Computed values

When a sheet of BiSF (P3m1) (1 layer) is calculated with r2SCAN+D3(BJ), the average nearest-neighbour interatomic distance is 2.555 angstrom, the height difference Δz between the highest and lowest atoms is 2.526 angstrom and the a-axis length is 3.905 angstrom. When the (11-20) surface of Mn2ZnC (R-3m) (8.4 Å film) is calculated with PET-OMat-S (machine-learned potential), the surface energy γ is 2.0 J m⁻². We ran HISS on the (100) surface of Ag2CuSbSe4 (I-42m) (11.5 Å film) (remark: doubtful: it includes the strain energy of another functional's geometry) and found that its surface energy γ is 0.6 J m⁻². We ran HSE06 on the (110) surface plane of barium hafnium oxide Ba2Hf3O8 (C2/m) (11.4 Å thin film) and found that its ionization energy is 5.9 eV.